{"formula": "Mg3Cd", "case": "(111) film, approx. thickness 8 Å, Bi instead of the outermost Cd", "xc": "rSCAN", "remark": "doubtful", "DOS near EF (about ±0.2 eV) [states/eV per atom]": 0.315}
{"formula": "TaCu (11-20)", "sg": "R-3m", "case": "thickness t = 5.6 Å", "xc": "GGA-PBE", "DOS near EF (about ±0.2 eV) [states/eV per atom]": 0.954}
{"formula": "HfTiVN3", "sg": "P3m1", "case": "(11-20) surface, 4.6 Å film", "xc": "GGA-PBE", "remark": "doubtful", "DOS near EF (about ±0.2 eV) [states/eV per atom]": 0.711}
{"formula": "CoNi3B2 (110)", "sg": "Fmm2", "case": "thickness t = 3.6 Å", "xc": "GGA-PBEsol", "DOS near EF (about ±0.2 eV) [states/eV per atom]": 0.912, "spin polarization near the Fermi level [%]": -45.01, "maximum site-projected spin moment [μ_B]": 1.120}
{"formula": "Sc", "sg": "Fm-3m", "xc": "r2SCAN meta-GGA", "DOS near EF (about ±0.2 eV) [states/eV per atom]": 1.915, "average electron speed at the Fermi level [10⁵ m/s]": 2.833}
{"formula": "Rh", "sg": "Fm-3m", "case": "(001) surface, 15.2 Å film", "xc": "GGA-PBE", "DOS near EF (about ±0.2 eV) [states/eV per atom]": 1.464}
{"formula": "InGa2Sb2As", "sg": "P3m1", "xc": "GGA-PBEsol", "DOS near EF (about ±0.2 eV) [states/eV per atom]": 0.084}
{"formula": "PtNiGeSi (100)", "sg": "Pmn2_1", "case": "thickness t = 3.5 Å", "xc": "GGA-PBEsol", "DOS near EF (about ±0.2 eV) [states/eV per atom]": 0.639}
{"formula": "TiTaSi4 (010)", "sg": "Amm2", "case": "thickness t = 3.5 Å", "xc": "GGA-PBE", "DOS near EF (about ±0.2 eV) [states/eV per atom]": 0.961}
{"formula": "AgAl3", "sg": "P2/c", "case": "(110) surface, 14.3 Å film", "xc": "r2SCAN meta-GGA", "DOS near EF (about ±0.2 eV) [states/eV per atom]": 0.296}
{"formula": "Ti3O5", "case": "(001) film, about 10 Å thick, with W for the outermost Ti", "xc": "DFT-LDA", "DOS near EF (about ±0.2 eV) [states/eV per atom]": 0.486}
{"formula": "Li", "case": "(110) film, thickness: approx. 7 Å", "xc": "DFT-LDA", "DOS near EF (about ±0.2 eV) [states/eV per atom]": 0.528}
{"formula": "Mo3WSi8 (010)", "sg": "Immm", "case": "thickness t = 3.9 Å", "xc": "GGA-PBE", "DOS near EF (about ±0.2 eV) [states/eV per atom]": 1.156}
{"formula": "half-Heusler MnNiAs (110)", "case": "thickness t = 10.0 Å", "xc": "DFT-LDA", "DOS near EF (about ±0.2 eV) [states/eV per atom]": 0.408, "maximum site-projected spin moment [μ_B]": 4.028}
{"formula": "LaCu2Sn2 (100)", "sg": "P4/nmm", "case": "thickness t = 8.9 Å", "xc": "GGA-PBEsol", "DOS near EF (about ±0.2 eV) [states/eV per atom]": 0.559}
{"formula": "Cu (110)", "sg": "Fm-3m", "case": "thickness t = 3.8 Å", "xc": "GGA-PBEsol", "remark": "doubtful", "DOS near EF (about ±0.2 eV) [states/eV per atom]": 0.362}